Q: What does r2SCAN give for GaLa<sub>3</sub>C (C2/m, monoclinic) (remark: metallic, and in good metals electrons carry most of the heat)?
A: The bulk over shear modulus is 2.01, the longitudinal sound speed is 3.12 km/s, the transverse sound speed is 1.71 km/s, the mean sound speed is 1.91 km/s, the Debye temperature is 189 K and the minimum lattice thermal conductivity is 0.40 W/(m K).

Q: What does r²SCAN+rVV10 give for GdNaCs<sub>2</sub>Br<sub>6</sub> (Fm-3m, cubic)?
A: The formation energy is -2.09 eV/atom.